First-principles data

optB86b-vdW run on CaINSr (P63mc, hexagonal), substitutional S impurity at the I site, 1 in 8 finished: total magnetization of the cell = 1 μ_B, largest on-site spin moment = 0.217 μ_B
SOGGA run on NbRuNiAl (I-4m2), neutral Ru-on-Nb antisite, 32-atom cell finished: density of electronic states g(E) within roughly 0.4 eV on either side of the Fermi level = 0.666 states/eV per atom
r2SCAN+SOC run on GeSi (Pmmn, orthorhombic), substitutional Al impurity at the Si site, 1 in 16 (remark: doubtful: it includes the strain energy of another functional's geometry) finished: substitution energy = 0.50 eV
r²SCAN run on Pt5Rh4, thin (110)-oriented layer, about 12 Å thick ({100} on the underlying cubic axes), with Pd for the outermost Pt finished: density of electronic states g(E) within roughly 0.2 eV on either side of the Fermi level = 1.856 states/eV per atom